Simulation summary

ordered Hf$_{0.5}$Zr$_{0.5}$O$_2$ (#7), Fe$_{\mathrm{Hf}}$ defect, polar orthorhombic phase, Hf and Zr in alternate (001) planes, charge +1, spin 5/2, about C1 symmetry, nucleus: Fe with 6 O at 1.86 to 2.16 Å, part of the defect and with the most spin by PBEsol on HSE06 geometries (remark: a lower, rearranged state exists; not a gapped ground state in this method) => N↑ − N↓ in the atom's Voronoi cell 3.245 electrons
GaP, Mg$_{\mathrm{Ga}}$-V$_{\mathrm{P}}$ complex, charge -3, spin 1/2, about Cs symmetry, nucleus: P with 4 Ga at 2.35 to 2.51 Å, 2.51 Å from the atom with the most spin, mean of 2 alike by PBEsol on HSE06 geometries => N↑ − N↓ in the atom's Voronoi cell 0.079 electrons
alpha-Al$_2$O$_3$ (#167), C$_{\mathrm{Al}}$-V$_{\mathrm{Al}}$ complex, charge +3, spin 5/2, about C1 symmetry, nucleus: C with 3 O at 1.28 to 1.29 Å, part of the defect, 6.87 Å from the atom with the most spin by r2SCAN on HSE06 geometries => N↑ − N↓ in the atom's Voronoi cell -0.001 electrons
monoclinic HfO$_2$, Sr$_{\mathrm{Hf}}$-V$_{\mathrm{O}}$ complex, charge -1, spin 1/2, on the O site with 3 Hf at a mean 2.08 Å, about C1 symmetry, nucleus: Hf with 6 O at 2.05 to 2.18 Å, with the most spin by PBEsol on HSE06 geometries => N↑ − N↓ in the atom's Voronoi cell 0.267 electrons
InP, Au$_{\mathrm{In}}$ defect, charge +1, spin 3/2, about Td symmetry, nucleus: Au with 4 P at 2.45 to 2.46 Å, part of the defect and with the most spin by DD-PBE0 on HSE06 geometries (remark: the ground state is unsure) => N↑ − N↓ in the atom's Voronoi cell 0.436 electrons
Ge, V$_{\mathrm{Ge}}$-H$_{\mathrm{i}}$ complex, at the measured lattice, charge -2, spin 1/2, about Cs symmetry, nucleus: Ge with 4 Ge at 2.46 to 2.52 Å, 4.47 Å from the atom with the most spin, mean of 2 alike by DD-PBE0 on HSE06 geometries (remark: probably depends on the cell's size; sensitive to the k-mesh) => N↑ − N↓ in the atom's Voronoi cell 0.013 electrons
GaN, Fe$_{\mathrm{Ga}}$-Li$_{\mathrm{Ga}}$ complex, charge +1, spin 3, about Cs symmetry, nucleus: Fe with 4 N at 1.84 to 1.95 Å, part of the defect and with the most spin by DD-PBE0 on HSE06 geometries (remark: may be spin-contaminated) => N↑ − N↓ in the atom's Voronoi cell 3.627 electrons
4H-SiC (P63mc), F on C's site next to Ti on Si's site, 4H polytype, charge 0, spin 1/2, on the hexagonal site of Si and the quasi-cubic site of C, about Cs symmetry, nucleus: Ti with 3 C at 1.99 to 2.08 Å and 1 F at 2.02 Å, part of the defect and with the most spin by PBEsol on HSE06 geometries => N↑ − N↓ in the atom's Voronoi cell 0.438 electrons
MgO, N$_{\mathrm{O}}$-Ti$_{\mathrm{Mg}}$ complex, charge -1, spin 1, about C2 symmetry, nucleus: Ti with 1 N at 2.08 Å and 5 O at 2.19 to 2.20 Å, part of the defect and with the most spin by r2SCAN on HSE06 geometries => N↑ − N↓ in the atom's Voronoi cell 1.638 electrons
beta-Ga2O3 (C2/m), Fe on Ga's site next to Mg on Ga's site, charge 0, spin 2, on the Ga site with 6 O at a mean 2.00 Å and the Ga site with 6 O at a mean 2.00 Å, about C1 symmetry, nucleus: Fe with 6 O at 1.79 to 2.10 Å, part of the defect and with the most spin by DD-PBE0 on HSE06 geometries => N↑ − N↓ in the atom's Voronoi cell 3.652 electrons
beta-Si$_3$N$_4$ (#176), Al$_{\mathrm{Si}}$-Ti$_{\mathrm{Si}}$ complex, charge 0, spin 1/2, about C1 symmetry, nucleus: Ti with 4 N at 1.83 to 1.89 Å, part of the defect, 4.48 Å from the atom with the most spin by DD-PBE0 on HSE06 geometries => N↑ − N↓ in the atom's Voronoi cell -0.001 electrons
zinc-blende Si$_{0.5}$Ge$_{0.5}$, Mn$_{\mathrm{Si}}$ defect, an ordered alloy, charge +1, spin 1, about Td symmetry, nucleus: Si with 4 Ge at 2.40 Å, 6.8 Å from the atom with the most spin, mean of 12 alike by HSE06 (remark: may be spin-contaminated) => N↑ − N↓ in the atom's Voronoi cell -0.001 electrons
zinc-blende GaAs (F-43m), Pt on Ga's site, charge -2, spin 1/2, about Cs symmetry, nucleus: Ga with 4 As at 2.42 to 2.47 Å, 3.89 Å from the atom with the most spin by r2SCAN on HSE06 geometries => N↑ − N↓ in the atom's Voronoi cell 0.019 electrons
A-La$_2$O$_3$, Cr$_{\mathrm{La}}$ defect, charge 0, spin 3/2, about Cs symmetry, nucleus: La with 7 O at 2.37 to 2.77 Å, 3.89 Å from the atom with the most spin, mean of 2 alike by DD-PBE0 on HSE06 geometries => N↑ − N↓ in the atom's Voronoi cell 0.004 electrons
zircon (ZrSiO$_4$), F$_{\mathrm{O}}$-V$_{\mathrm{O}}$ complex, charge 0, spin 1/2, about Cs symmetry, nucleus: Zr with 6 O at 2.11 to 2.27 Å and 1 F at 2.28 Å, 3.07 Å from the atom with the most spin by DD-PBE0 on HSE06 geometries (remark: this charge is never the stable one) => N↑ − N↓ in the atom's Voronoi cell 0.234 electrons
cubic Y$_2$O$_3$ (#206), Al$_{\mathrm{Y}}$-Hf$_{\mathrm{Y}}$ complex, charge 0, spin 1/2, on the Y site with 6 O at a mean 2.28 Å and the Y site with 6 O at a mean 2.28 Å, about C1 symmetry, nucleus: Y with 6 O at 2.30 to 2.36 Å, 3.77 Å from the atom with the most spin by HSE06 => N↑ − N↓ in the atom's Voronoi cell 0.156 electrons, s-orbital spin population in the atom's PAW sphere 0.008 electrons, N$_p$↑ − N$_p$↓ in the atom's PAW sphere 0.025 electrons, d contribution to the site's PAW-sphere spin magnetisation 0.067 electrons, f-electron spin density integrated over the atomic PAW sphere 0.004 electrons